gas-phase DI channel e⁻ + MoO2HCl → 2e⁻ + MoO2Cl⁺ + H by r²SCAN-D4//ωB97X-D3(BJ) (remark: not checked against measurements) -> thermochemical threshold energy at 0 K 12.19 eV
gas-phase DI channel e⁻ + InH2Cl → 2e⁻ + InH2⁺ + Cl by PBE0-D3(BJ)//ωB97X-D3(BJ) (remark: not checked against measurements) -> thermochemical threshold energy at 0 K 10.85 eV
gas-phase dissociative electron attachment e⁻ + SiH2(NMe3) → SiH2⁻ + NMe3 by CCSD(T)//ωB97X-D3(BJ) (remark: not checked against measurements) -> thermochemical threshold energy at 0 K 0.35 eV
the gas-phase ion-pair formation e⁻ + In(PH3) → In⁻ + PH3⁺ + e⁻ by ωB97M-V//ωB97X-D3(BJ) (remark: not checked against measurements; an atom's spin-orbit lowering may be too small) -> thermochemical threshold energy at 0 K 9.62 eV
electron-impact dissociative attachment of OsF4 gas forming OsF3 and F⁻ by r²SCAN-D4//ωB97X-D3(BJ) (remark: not checked against measurements; a ground state's spin is unsure) -> thermochemical threshold energy at 0 K 1.19 eV
dissociative attachment (e + RhH → Rh + H⁻, gas phase) by r²SCAN-D4//ωB97X-D3(BJ) (remark: not checked against measurements; a ground state's spin is unsure; an atom's spin-orbit lowering may be too small) -> thermochemical threshold energy at 0 K 2.27 eV
the gas-phase dissociative electron attachment e⁻ + Sn(NMe2)2 → Sn(NMe2)⁻ + NMe2 by PBE0-D3(BJ)//ωB97X-D3(BJ) (remark: not checked against measurements) -> thermochemical threshold energy at 0 K 1.70 eV
the gas-phase dissociative electron attachment e⁻ + SnBrI3 → SnBrI2 + I⁻ by CCSD(T)//ωB97X-D3(BJ) (remark: not checked against measurements) -> thermochemical threshold energy at 0 K -0.66 eV
gas-phase dissociative ionization e⁻ + Si(nPr)(OMe)2 → Si(nPr)(OMe)⁺ + OCH3 + 2 e⁻ by PBE0-D3(BJ)//ωB97X-D3(BJ) (remark: not checked against measurements) -> thermochemical threshold energy at 0 K 10.77 eV
the gas-phase dissociative ionization e⁻ + Hmmp → mmp⁺ (rearranged) + H + 2 e⁻, parent molecule: 1-methoxy-2-methyl-2-propanol, mmp: 1-methoxy-2-methyl-2-propoxyl radical by B2GP-PLYP-D3(BJ)//ωB97X-D3(BJ) (remark: this method's mean absolute error is over its lab check's limit) -> thermochemical threshold energy at 0 K 9.90 eV
the gas-phase dissociative ionization e⁻ + GaFBr2 → GaBr2 + F⁺ + 2 e⁻ by r²SCAN-D4//ωB97X-D3(BJ) (remark: not checked against measurements) -> thermochemical threshold energy at 0 K 22.57 eV
gas-phase dissociative ionization e⁻ + SiF(OMe) → SiF + OCH3⁺ (rearranged) + 2 e⁻ by PBE0-D3(BJ)//ωB97X-D3(BJ) (remark: not checked against measurements) -> thermochemical threshold energy at 0 K 12.10 eV
dissociative (e,2e) ionization of gas-phase In(CF3)2 to CF3⁺ and neutral In(CF3) by r²SCAN-D4//ωB97X-D3(BJ) (remark: not checked against measurements) -> thermochemical threshold energy at 0 K 10.03 eV
gas-phase DI channel e⁻ + CFBrI → 2e⁻ + CBrI⁺ + F by B2GP-PLYP-D3(BJ)//ωB97X-D3(BJ) (remark: not checked against measurements) -> thermochemical threshold energy at 0 K 12.57 eV
gas-phase ion-pair formation e⁻ + SiMe3(iBu) → SiMe2(iBu)⁺ + CH3⁻ + e⁻ by ωB97M-V//ωB97X-D3(BJ) (remark: not checked against measurements) -> thermochemical threshold energy at 0 K 9.73 eV
gas-phase ion-pair formation e⁻ + HfCp(NH2)3 → HfCp(NH2)2⁺ + NH2⁻ + e⁻ by r²SCAN-D4//ωB97X-D3(BJ) (remark: not checked against measurements) -> thermochemical threshold energy at 0 K 9.25 eV
dipolar dissociation (DD) channel e⁻ + CHF2CN → H⁻ + [CF2CN]⁺ + e⁻ (gas phase), parent molecule: difluoroacetonitrile by CCSD(T)//ωB97X-D3(BJ) (remark: not checked against measurements) -> thermochemical threshold energy at 0 K 12.90 eV
the gas-phase ion-pair formation e⁻ + HfCp(OMe) → Hf(OMe)⁺ + Cp⁻ + e⁻ by PBE0-D3(BJ)//ωB97X-D3(BJ) (remark: not checked against measurements) -> thermochemical threshold energy at 0 K 8.69 eV
gas-phase dissociative electron attachment e⁻ + nPrOH → CH3CH2CH2O + H⁻, parent molecule: 1-propanol by CCSD(T)//ωB97X-D3(BJ) (remark: not checked against measurements) -> thermochemical threshold energy at 0 K 3.71 eV
dissociative (e,2e) ionization of gas-phase SiH2(OH) to OH⁺ and neutral SiH2 by r²SCAN-D4//ωB97X-D3(BJ) (remark: not checked against measurements) -> thermochemical threshold energy at 0 K 17.47 eV
gas-phase ion-pair formation e⁻ + P(OEt)2 → P(OEt)⁻ + OEt⁺ (rearranged) + e⁻ by CCSD(T)//ωB97X-D3(BJ) (remark: not checked against measurements) -> thermochemical threshold energy at 0 K 9.25 eV
the gas-phase dissociative electron attachment e⁻ + Si(SiMe3)F2 → Si(SiMe3)F + F⁻ by PBE0-D3(BJ)//ωB97X-D3(BJ) (remark: not checked against measurements) -> thermochemical threshold energy at 0 K 2.39 eV
the gas-phase dissociative ionization e⁻ + YBr3 → YBr2 + Br⁺ + 2 e⁻ by B2GP-PLYP-D3(BJ)//ωB97X-D3(BJ) (remark: not checked against measurements) -> thermochemical threshold energy at 0 K 16.26 eV
the gas-phase ion-pair formation e⁻ + HfCl(OH)3 → Hf(OH)3⁺ + Cl⁻ + e⁻ by ωB97M-V//ωB97X-D3(BJ) (remark: not checked against measurements) -> thermochemical threshold energy at 0 K 8.20 eV